First-principles data

gas-phase dissociative ionization e⁻ + TeMe(SH) → TeMe⁺ + SH + 2 e⁻; PBE0-D3(BJ)//ωB97X-D3(BJ) (remark: not checked against measurements); reaction threshold energy from thermochemistry at 0 K: 10.57 eV
reaction VCl₃I(g) + e⁻ → VCl₂I⁻(g) + Cl(g); r2SCAN-D4//ωB97X-D3(BJ) (remark: not checked against measurements); reaction threshold energy from thermochemistry at 0 K: 0.69 eV
gas-phase dissociative ionization e⁻ + WO2(OiPr)2 → WO(OiPr)2⁺ + O + 2 e⁻; ωB97M-V//ωB97X-D3(BJ) (remark: not checked against measurements); reaction threshold energy from thermochemistry at 0 K: 13.83 eV
gas-phase dissociative ionization e⁻ + InF3(py) → InF2(py) + F⁺ + 2 e⁻, py: pyridine; PBE0-D3(BJ)//ωB97X-D3(BJ) (remark: not checked against measurements); reaction threshold energy from thermochemistry at 0 K: 22.09 eV